At the MACE-MPA-0+D3(BJ) (machine-learned potential) level, the Al_Ge defect in melilite-type Ba2ZnGe2O7 (sublattice concentration 1/4) shows an energy of substitution of -1.5 eV. According to DFT (PBEsol), a (100) slab of tetragonal HfZrO4 (hafnium zirconate) [I-4m2, tetragonal] (film thickness 8.0 Å) has an E_vac − E_CBM of 2.8 eV. At the DFT (PBEsol) level, rhombohedral Pd4Te7Se [R3, rhombohedral] shows an average DOS within approximately ±0.4 eV of the Fermi level of 0.524 states/eV per atom and a PdSe2–PdTe2 mixing energy (Pa-3 endmembers as reference) of 6.236 meV/atom. Measurements on bulk CdSe (P63mc) find a band gap of 1.8 eV (295 K). According to hybrid DFT (HSE06), wurtzite cadmium(II) selenide(10-10) surface (film thickness 14.9 Å) has a calculated lowest direct band-gap energy E_dir of 1.958 eV.